Compound	Space group	System	Method	Remark	Result
A15 Mo$_3$Ge	-	under 3 GPa pressure	LAK	-	DOS near E$_F$ (about ±0.2 eV) 0.475 states/eV per atom
MoPt$_2$	Immm	-	r²SCAN+SOC	-	DOS near E$_F$ (about ±0.2 eV) 0.598 states/eV per atom; ⟨v$_F$⟩ 5.212 10⁵ m/s
Mn$_2$Co$_4$AlGe	R$\bar{3}$m	-	hybrid DFT (HSE06)	-	DOS near E$_F$ (about ±0.2 eV) 0.467 states/eV per atom; spin polarization around the Fermi energy -50.83 %; largest atomic spin magnetic moment 3.874 μ_B
Ir7Ag	Fm-3m	-	hybrid DFT (HSE06)	-	DOS near E$_F$ (about ±0.2 eV) 0.800 states/eV per atom; G$_{Hill}$ 171.9 GPa; VRH Young's modulus 441.8 GPa; elastic stiffness c11 498.0 GPa; elastic stiffness c12 265.3 GPa; elastic stiffness c44 223.2 GPa
Ti$_5$Zr	Amm2	-	DFT (r2SCAN)	-	DOS near E$_F$ (about ±0.2 eV) 1.010 states/eV per atom
Cr$_5$W$_2$	I4/mmm	-	DFT (r2SCAN)	-	DOS near E$_F$ (about ±0.2 eV) 0.655 states/eV per atom
Co$_4$PdCu	P$\bar{6}$	under uniaxial strain of +1.6% in the [11$\bar{2}$0] direction, other dimensions fixed	TM	-	DOS near E$_F$ (about ±0.2 eV) 0.855 states/eV per atom; spin polarization around the Fermi energy -66.83 %; largest atomic spin magnetic moment 1.834 μ_B
Sc$_6$In$_2$N	Fm$\bar{3}$m	(111) in-plane biaxial strain of -1.5%	r²SCAN-L	-	DOS near E$_F$ (about ±0.2 eV) 1.008 states/eV per atom; strain energy 6.143 meV atom⁻¹; average of the two in-plane principal stresses (tension taken as positive) -2.969 GPa
Ta2W2Co	I4/mmm	on the lattice of Ta2W2Ru	optB88-vdW	-	DOS near E$_F$ (about ±0.2 eV) 0.924 states/eV per atom; spin polarization around the Fermi energy 17.77 %; largest atomic spin magnetic moment 0.962 μ_B
RhCoCdAl	F$\bar{4}$3m	-	DFT (r2SCAN)	doubtful: the cells may be in different spin or electronic states, so their differences needn't come from the stated change	DOS near E$_F$ (about ±0.2 eV) 0.457 states/eV per atom; ⟨v$_F$⟩ 4.895 10⁵ m/s; G$_{Hill}$ 66.95 GPa; VRH Young's modulus 178.3 GPa; elastic stiffness c11 245.4 GPa; elastic stiffness c12 141.6 GPa
AgCu$_5$	P$\bar{3}$m1	-	TM	-	DOS near E$_F$ (about ±0.2 eV) 0.299 states/eV per atom
YTiPt$_6$	P4/mmm	-	DFT (PBEsol)	-	DOS near E$_F$ (about ±0.2 eV) 0.482 states/eV per atom